[PBEsol (partly with r2SCAN force constants) + T-matrix and Boltzmann transport] ZnInGaO4 (R3m), Na on Ga's site, ordered model, charge -2, no free-carrier scattering, 1e20 defects/cm³, averaged over directions (remark: the same calculation in r2SCAN missed its lab check on dopants that give free carriers; the defect's scattering is probably a little low; the real, disordered material conducts heat much less well): 300 K lattice thermal conductivity with phonon MFPs boundary-limited to 20 nm = 4.86 W/(m·K), 300 K lattice thermal conductivity with phonon MFPs boundary-limited to 100 nm = 8.28 W/(m·K), 300 K lattice thermal conductivity with phonon MFPs boundary-limited to 1000 nm = 13.8 W/(m·K)
[PBEsol (partly with r2SCAN force constants) + T-matrix and Boltzmann transport] 2H-AlN, interstitial iron, neutral charge state, spin moment 2 μB, defect density 1×10²⁰ cm⁻³ (remark: the same calculation in r2SCAN missed its lab check; leaves out scattering by the defect's spin or reorientation): lattice thermal conductivity perpendicular to the c axis at room temperature = 123 W/(m·K), phonon thermal conductivity parallel to the c-axis at room temperature = 121 W/(m·K)
[r2SCAN + T-matrix and Boltzmann transport] 4H-SiC, substitutional iron impurity at the silicon site, 4H polytype, Si(h) site, q = +1, 1 unpaired electron, no phonon-carrier scattering, defect concentration 1×10²⁰ cm⁻³, directionally averaged (remark: this method missed its lab check on dopants that give free carriers; the defect's scattering is probably a little low; leaves out scattering by the defect's spin or reorientation): 300 K lattice thermal conductivity with phonon MFPs boundary-limited to 20 nm = 25.0 W/(m·K), 300 K lattice thermal conductivity with phonon MFPs boundary-limited to 100 nm = 54.3 W/(m·K), 300 K lattice thermal conductivity with phonon MFPs boundary-limited to 1000 nm = 109 W/(m·K)
[HSE06 (partly with r2SCAN force constants) + T-matrix and Boltzmann transport] zinc-blende BN, substitutional indium impurity at the boron site, neutral charge state (remark: the same calculation in r2SCAN missed its lab check; from a small supercell, whose images affect the defect strongly): κL at room temperature with 1 × 10¹⁷ defects/cm³ = 897 W/(m·K), lattice component of the thermal conductivity at room temperature with 1 × 10¹⁸ defects per cm³ = 855 W/(m·K), phonon contribution to the thermal conductivity at room temperature with 1 × 10¹⁹ defects per cm³ = 693 W/(m·K), kph (300 K, defect conc. 1e20 cm⁻³) = 320 W/(m·K), phonon thermal conductivity at room temperature and a defect density of 1 × 10²¹ cm⁻³ = 81.0 W/(m·K)
[PBEsol (partly with r2SCAN force constants) + T-matrix and Boltzmann transport] zinc-blende GaAs, substitutional carbon impurity at the gallium site, 1E20 defects/cc, defect charge -1, free-carrier scattering off (remark: the same calculation in r2SCAN missed its lab check on dopants that give free carriers; the defect's scattering is probably a little low; from a small supercell, whose images affect the defect strongly; the force constants are rough): lattice thermal conductivity κL at room temperature including only the force-constant perturbation of the defect = 24.6 W/(m·K)
[HSE06 (partly with r2SCAN force constants) + T-matrix and Boltzmann transport] α-Al2O3 (R-3c, no. 167), substitutional hydrogen impurity at the oxygen site, 1E20 defects/cc, defect charge +1, free-carrier scattering off (remark: the same calculation in r2SCAN missed its lab check on dopants that give free carriers; the defect's scattering is probably a little low): lattice thermal conductivity perpendicular to the c axis at room temperature = 33.6 W/(m·K), phonon thermal conductivity parallel to the c-axis at room temperature = 35.3 W/(m·K)
[r2SCAN + T-matrix and Boltzmann transport] C (Fd-3m), Hf on C's site, neutral, 1e20 defects/cm³ (remark: this method missed its lab check): 300 K lattice thermal conductivity with phonon MFPs boundary-limited to 20 nm = 58.3 W/(m·K), 300 K lattice thermal conductivity with phonon MFPs boundary-limited to 100 nm = 143 W/(m·K), 300 K lattice thermal conductivity with phonon MFPs boundary-limited to 1000 nm = 237 W/(m·K)
[HSE06 (partly with r2SCAN force constants) + T-matrix and Boltzmann transport] β-Ga2O3 (C2/m), Na on Ga's site, octahedral Ga site, charge -2, no free-carrier scattering, averaged over directions (remark: the same calculation in r2SCAN missed its lab check on dopants that give free carriers; the defect's scattering is probably a little low): κL at room temperature with 1 × 10¹⁷ defects/cm³ = 16.2 W/(m·K), lattice component of the thermal conductivity at room temperature with 1 × 10¹⁸ defects per cm³ = 16.2 W/(m·K), phonon contribution to the thermal conductivity at room temperature with 1 × 10¹⁹ defects per cm³ = 16.0 W/(m·K), kph (300 K, defect conc. 1e20 cm⁻³) = 14.6 W/(m·K), phonon thermal conductivity at room temperature and a defect density of 1 × 10²¹ cm⁻³ = 9.41 W/(m·K)
[PBEsol (partly with r2SCAN force constants) + T-matrix and Boltzmann transport] zinc-blende InAs (F-43m), Si on As's site, charge -1, no free-carrier scattering, 1e20 defects/cm³ (remark: the same calculation in r2SCAN missed its lab check on dopants that give free carriers; the defect's scattering is probably a little low; the host's gap nearly or wholly closes in this functional): 300 K lattice thermal conductivity with phonon MFPs boundary-limited to 20 nm = 2.99 W/(m·K), 300 K lattice thermal conductivity with phonon MFPs boundary-limited to 100 nm = 6.21 W/(m·K), 300 K lattice thermal conductivity with phonon MFPs boundary-limited to 1000 nm = 11.9 W/(m·K)
[PBEsol (partly with r2SCAN force constants) + T-matrix and Boltzmann transport] wurtzite ZnO (P63mc, no. 186), substitutional lanthanum impurity at the zinc site, 1E20 defects/cc, defect charge +1, free-carrier scattering off (remark: the same calculation in r2SCAN missed its lab check on dopants that give free carriers; the defect's scattering is probably a little low): lattice thermal conductivity perpendicular to the c axis at room temperature = 24.5 W/(m·K), phonon thermal conductivity parallel to the c-axis at room temperature = 27.0 W/(m·K)
[PBEsol (partly with r2SCAN force constants) + T-matrix and Boltzmann transport] cubic BAs (F-43m, no. 216), substitutional aluminum impurity at the boron site, uncharged defects, concentration 1×10^20 cm^-3 (remark: the same calculation in r2SCAN missed its lab check): 300 K lattice thermal conductivity with phonon MFPs boundary-limited to 20 nm = 18.6 W/(m·K), 300 K lattice thermal conductivity with phonon MFPs boundary-limited to 100 nm = 51.4 W/(m·K), 300 K lattice thermal conductivity with phonon MFPs boundary-limited to 1000 nm = 110 W/(m·K)
[PBEsol (partly with r2SCAN force constants) + T-matrix and Boltzmann transport] wurtzite GaN, substitutional calcium impurity at the gallium site, charge state -1, free-carrier scattering neglected, defect concentration 1 × 10²⁰ cm⁻³, directionally averaged (remark: the same calculation in r2SCAN missed its lab check on dopants that give free carriers; the defect's scattering is probably a little low): lattice thermal conductivity κL at room temperature including only the force-constant perturbation of the defect = 119 W/(m·K)